Simulation summary

[r2SCAN meta-GGA] Zr-Ni-Al compound ZrNi5Al4 (P4/mmm), (1 1 0) surface, film 4.1 angstroms in thickness: workfunction = 4.5 eV
[r2SCAN meta-GGA] zirconium titanium carbide ZrTi2C3 (I4/mmm), (1 1 0) surface, film 8.9 angstroms in thickness: workfunction = 4.1 eV
[DFT (PBEsol)] TaWN (P3m1), (11-20) surface, 6.1 Å film: workfunction = 3.8 eV
[HISS+SOC] La2AgCu (Pmn21), (100) surface, 4.7 Å film: workfunction = 2.9 eV
[HSE06 hybrid DFT] yttrium iridium silicide YIrSi (Pnma), (0 1 0) surface, film 6.3 angstroms in thickness: workfunction = 4.0 eV
[BEEF-vdW] Ti-Ru-Pd compound Ti3RuPd4 (P4/mmm), (1 1 0) surface, film 9.0 angstroms in thickness: workfunction = 4.6 eV
[DFT-LDA] zirconium zinc silicide Zr2ZnSi (Amm2), (0 1 0) surface, film 5.7 angstroms in thickness: workfunction = 4.1 eV
[DFT (PBEsol)] Nb-W-Mo compound Nb2W3Mo6 (C2/m), (1 0 0) surface, film 14.2 angstroms in thickness: workfunction = 4.1 eV
[DFT-LDA] tantalum tungsten tin sulfide TaW2SnS8, neutral S vacancy (V_S) (next to 2 Sn and 1 W) in a sheet, 36-atom host supercell (remark: doubtful): workfunction = 5.7 eV
[HSE06 hybrid DFT] Pt-Pd-Cu compound PtPd5Cu6 (Cmmm), (0 1 0) surface, film 12.6 angstroms in thickness: workfunction = 5.1 eV
[SG4] Ta-Nb compound Ta10Nb3 (P-1), (0 1 0) surface, film 10.8 angstroms in thickness: workfunction = 3.8 eV
[DFT (PBEsol)] Ta2NbCN2 (P3m1), (11-20) surface, 4.4 Å film: workfunction = 4.1 eV